Calculated properties

single antimony adatom at a close-packed step of Rh(100)
functional: GGA-PBEsol
adsorption energy difference between the foot of the step and the terrace (step minus terrace, negative if the step is favored): -0.227 eV

one W adatom at the triangular-microfaceted B step of the Re(0001) surface
functional: r²SCAN+rVV10
adsorption energy difference between the foot of the step and the terrace (step minus terrace, negative if the step is favored): -0.979 eV

a single Au adatom at a B step (with a triangular microfacet) of Pt(111)
functional: RPBE
remark: the program warned about an electronic state
adsorption energy difference between the foot of the step and the terrace (step minus terrace, negative if the step is favored): -0.428 eV

a single Sb adatom at a close-packed step of Ag(100)
functional: RPBE
adsorption energy difference between the foot of the step and the terrace (step minus terrace, negative if the step is favored): -0.074 eV

single manganese adatom at a close-packed step of Au(100)
functional: RPBE
adsorption energy difference between the foot of the step and the terrace (step minus terrace, negative if the step is favored): -0.190 eV

single palladium adatom at a close-packed step of Al(100)
functional: RPBE
adsorption energy difference between the foot of the step and the terrace (step minus terrace, negative if the step is favored): -0.209 eV

a single Pt adatom at a close-packed step of Nb(110)
functional: GGA-PBEsol
adsorption energy difference between the foot of the step and the terrace (step minus terrace, negative if the step is favored): -0.600 eV